Computed values

formula	system	method	remark	log rate (base 10, s⁻¹ per free site) with the gas at 1 Torr as the initial state, at 400 °C	log rate (base 10, s⁻¹ per free site) with the gas at 1 Torr as the initial state, at 600 °C	log rate (base 10, s⁻¹ per free site) with the gas at 1 Torr as the initial state, at 800 °C	log rate (base 10, s⁻¹ per free site) with the gas at 1 Torr as the initial state, at 1000 °C
Cl-covered Si(110)	reaction PH3(g) + Cl* → PH2* + HCl(g) (exchange with a surface group; the two bonds swap partners) at a surface Si atom, 1.25 nm² cell	transition-state theory on HSE06-D3(BJ)//r2SCAN+rVV10	not checked against measurements; includes the strain of a crowded layer	-21.5	-16.2	-12.8	-10.4